Computed values

[r2SCAN+rVV10] S3 Sn1 Tl2 [No. 62]: K0 = 21 GPa
[r2SCAN+rVV10] Cl3 Cu1 Sn1 [No. 167], (112̄3) face (remark: may be polar): specific surface energy = 0.28 J/m2
[r2SCAN+rVV10] Mg3SbP [P21212]: volume = 25.1 Å3/atom
[r2SCAN meta-GGA] Cs1 F22 H6 N1 Si2 Sr1 [No. 1]: ρ_calc = 2.72 g/cm³, decomposition energy (negative if stable) = 15 meV/atom, cohesive energy = 3.84 eV/atom
[r2SCAN meta-GGA] As1 Ga1 Hg1 Te1 [No. 156], (112̄0) face: specific surface energy = 0.15 J/m2
[r2SCAN meta-GGA] Be1 Pd1 [No. 198], (100) face: specific surface energy = 1.69 J/m2
[r2SCAN+rVV10] K3 Te3 Ti1 [No. 64], (100) face: specific surface energy = 0.20 J/m2
[r2SCAN meta-GGA] Au1 Ni2 Pd3 [No. 38]: volume = 14.0 Å3/atom